DFT results

fluorinated α-Al2O3(1-102), with 8.2 terminal F and 8.2 bridging F per nm², etch step *AlF3 + HF(g) → *AlF3-F + H (on 1 O) (HF splitting its H-F bond), 1.22 nm² cell / r2SCAN+rVV10 (remark: not checked against measurements; a surface atom is also pulled from its site; other bonds change too; the product isn't quite the equation's; the surface is metastable, as it has a lower form) / reaction energy (from the separated reactants to the product): -1.54 eV
clean (110) facet of W, reaction HfCpCl3 → Hf(C5H5)Cl2* + Cl* (HfCpCl3 = trichloro(cyclopentadienyl)hafnium) at a full inhibitor layer of (dimethylamino)trimethylsilane (bound by SiMe3(NMe2) → SiC5H14N* + ½ H2; 2.0 per nm²), less one molecule per cell,, 1.48 nm² cell / optB88-vdW//r2SCAN+rVV10 (remark: not checked against measurements) / reaction energy (from the separated reactants to the adsorbed products): -2.78 eV
bond scission of adsorbed SiH₃SiHSiH₃ that gives SiH₃SiH* and SiH₃* on Si-terminated MoSi₂(112) with the tetragonal crystal structure / optB88-vdW//rev-vdW-DF2 (remark: not checked against measurements) / reaction energy (each species adsorbed separately): -0.41 eV
CH₂OH* → CHOH* + H* on the Al-terminated θ-CuAl₂(001) surface / r2SCAN+rVV10//rev-vdW-DF2 (remark: not checked against measurements) / reaction energy (each species adsorbed separately): -0.06 eV
the reaction cyclo[CCCH2CHCHCCHCH]* → cyclo[CCCHCHCCHCHCH]* + H* on Rh(111) / rev-vdW-DF2 (remark: not checked against measurements) / reaction energy (each species adsorbed separately): -0.32 eV
H-passivated Si(100)-2×1 with each dimer atom bonded to one H, reaction Si-H* + Si3H8 → Si-SiH2(SiH3)* + SiH4, 1.18 nm² cell / optB88-vdW//r2SCAN+rVV10 (remark: not checked against measurements) / reaction energy (from the separated reactants to the adsorbed products): -0.59 eV / reaction energy (from the separated reactants to the separated products): -0.40 eV / desorption energy of the gaseous product: 0.19 eV
elementary step *SiCl₂N(C(CH₃)(NCH(CH₃)₂))(CH(CH₃)₂) → *iPr-amd + *SiCl₂ on δ-Ni₂Si(100) (Ni-terminated, axes b < a < c), iPr-amd: N,N'-diisopropylacetamidinate / r2SCAN+rVV10//rev-vdW-DF2 (remark: not checked against measurements) / reaction energy (each species adsorbed separately): -0.20 eV
*CHCC → *CH + *C2 on the Al-terminated (110) facet of Al₃Ti / r2SCAN+rVV10//rev-vdW-DF2 (remark: not checked against measurements) / reaction energy (each species adsorbed separately): 0.78 eV